DFT results

| Compound | Case | Functional | Remark | ⁶⁷Zn isotropic hyperfine parameter A_iso [MHz] | ⁶⁷Zn hyperfine coupling A_xx (smallest-magnitude principal value) [MHz] | ⁶⁷Zn hyperfine coupling A_yy (intermediate-magnitude principal value) [MHz] | ⁶⁷Zn hyperfine coupling A_zz (largest-magnitude principal value) [MHz] |
|---|---|---|---|---|---|---|---|
| amorphous InGaZnO4 of low density (5.24 g/cm³) | Zn atom (neighbours O at 1.86, 1.90 and 2.11 Å; nearest metal Ga at 2.75 Å; 2.11 Å from the defect) at an O vacancy (charge +1; the missing O was bonded to 2 Ga and 1 Zn; nearest metals Ga at 1.8 Å, Ga at 1.8 Å, Zn at 2.1 Å, Zn at 2.9 Å and Zn at 3.6 Å) | HSE06 on r2SCAN geometries | not checked against measurements; a learned potential made the glass; the structure isn't a minimum in HSE06; the isotropic part lacks core polarization; this form is never the stable one in HSE06 | 24.9 | 15.6 | 19.6 | 39.5 |